formula  symmetry  case  functional  surface energy [J/m²]
CdI2-type MgI2(0001) surface  -  top layer I, then Mg  r2SCAN+rVV10  0.1
ZrTaSb(001) surface  No. 139  top layer Zr, then Sb  r2SCAN  1.0
Ca2PdAl3(10-10) surface  No. 194  top layer Ca2Al, then 2 Al  r2SCAN  0.9
LaCuSn(10-12) surface  No. 194  top layer CuSn, then 2 La  r2SCAN  0.9